Calculated properties

K6CdPb8 in C2/m by r²SCAN → Pb–Pb nearest-neighbor distance 3.04 Å, dNN(Cd–Pb) 3.10 Å, dNN(K–Pb) 3.46 Å, K–K nearest-neighbor distance 3.79 Å
Fe(SeO4)F in C2/c by r²SCAN+U → elastic tensor component C46 -0.2 GPa
YRhPO in No. 129 by r²SCAN → EFG Vzz (O) 0.94 ×10²¹ V/m², asymmetry parameter η of the O EFG tensor 0.00, modulus of the oxygen nuclear quadrupole coupling e²Qq/h 0.584 MHz, highest NQR transition frequency for O 0.175 MHz
Sr2Pt3AuAs4 in No. 115 by r²SCAN → ΔEf -0.79 eV/atom
RaGd2F8 in No. 12 by r²SCAN → 300 K effective density of valence-band states NV 1.3e+20 per cm³, energy offset ΔE to the next same-spin valence band 0.11 eV, absolute energy difference between the majority- and minority-spin VBMs 0.40 eV
MnNiAl2 in No. 123 by r²SCAN → ΔEf -0.49 eV/atom
ZrNiAs in No. 194 by r²SCAN → unscreened Drude plasma frequency ħω_p 3.91 eV, minimum Drude plasma frequency over polarization directions 3.60 eV, position of the lowest plasmon resonance 17.98 eV, solar absorptance at zero transmittance 51 %, fraction of daylight transmitted by a 10-nm-thick film 29 %, spectral width of the indefinite-permittivity range 0.00 eV
FrLaHgSe3 in No. 63 by r²SCAN+rVV10 → occupied Se 4p band centre relative to the VBM -1.34 eV
umbite-type K2TiSi3O9·H2O by r²SCAN → ratio of bulk modulus to shear modulus 1.37, longitudinal speed of sound 6.47 km/s, transverse sound velocity 3.94 km/s, average sound velocity 4.35 km/s, Debye temperature (ΘD) 555 K, minimal lattice thermal conductivity (k_min) 1.5 W m-1 K-1
C12H14ClN5O4 in No. 2 by r²SCAN+rVV10 → average Bader volume of C 7.0 Å³, average Bader volume of H 5.6 Å³, average Bader volume of O 15.8 Å³, average Bader volume of N 14.5 Å³, average Bader volume of Cl 27.0 Å³
RaCu3O4 in Cmmm by r²SCAN+U → average volume per atom 15.8 Å³ per atom
Cr3Sn2Se6 in No. 12 by HSE06 → calculated Eg 0.00 eV
NiZr6N4 in No. 63 by r²SCAN → nickel 3d occupation number per atom 8.8, occupied Ni 3d band center relative to the Fermi level -2.45 eV, zirconium 4d occupation number per atom 2.7, occupied Zr 4d band center relative to the Fermi level -3.11 eV, nitrogen 2p occupation number per atom 4.1, occupied N 2p band center relative to the Fermi level -5.16 eV
Hf4CuInN2 in No. 187 by r²SCAN → average volume per atom 15.8 Å³ per atom
BiNpTe in No. 129 by HSE06 → calculated Eg 0.00 eV
C30H40CoN6 in No. 2 by r²SCAN+rVV10 shifted to the HSE06 gap → refractive index at 589 nm for light polarized at 48° to b 1.65, index of refraction at 589 nm for light polarized 41° from the c-axis 1.69, refractive index n at 47° from [100] (λ = 589 nm) 1.82
TiRhCuZn in F-43m by r²SCAN → R(450 nm) 48 %, R(550 nm) 51 %, R(633 nm) 53 %, R(650 nm) 52 %
SrMg4Ir2 in No. 136 by r²SCAN → interband contribution to ε2 at 3 eV 13, interband contribution to ε2 at 5 eV 3.0
Ba2Au3InSn4 in No. 115 by r²SCAN → barium 5p occupation number per atom 6.0, occupied Ba 5p band center relative to the Fermi level -13.87 eV, gold 5d occupation number per atom 9.7, occupied Au 5d band center relative to the Fermi level -4.81 eV, indium 5s occupation number per atom 1.2, occupied In 5s band center relative to the Fermi level -5.93 eV
NiAs-type PtSb by r²SCAN → plasma frequency ωp 6.51 eV, root mean square (RMS) electron velocity on the Fermi surface 8.59 ×10⁵ m/s, λ × ρ0 10.8 ×10⁻¹⁶ Ω m², ħω_p,min 6.47 eV, max. plasma freq. 6.53 eV, ρ × λ (best axis) 10.7 ×10⁻¹⁶ Ω m²
NaC6O2Br4 in No. 14 by r²SCAN+rVV10 → elastic tensor component C11 70.8 GPa, elastic tensor component C12 12.1 GPa, elastic tensor component C13 3.7 GPa, elastic tensor component C22 32.8 GPa, elastic tensor component C23 8.7 GPa, elastic tensor component C33 24.1 GPa
SnO2 in No. 87 by r²SCAN → dNN(Sn–O) 2.04 Å
SrThP2 in No. 166 by r²SCAN+rVV10 → E_above_hull 0.0 meV atom⁻¹, cohesive energy Ec 5.47 eV/atom, crystallographic density Dx 5.77 g cm⁻³, formation energy per atom including spin-orbit coupling -1.627 eV/atom
Sc2HfTiP4 in P2/m by r²SCAN → density of states at the Fermi level with spin-orbit coupling 0.47 per eV per atom, spin-orbit-corrected cohesive energy E_coh 5.54 eV/atom